Q: What does PET-OMAD-S (machine-learned potential) give for Cd₂SiGeP₄ in I4̄, #82?
A: The bulk modulus is 76 GPa.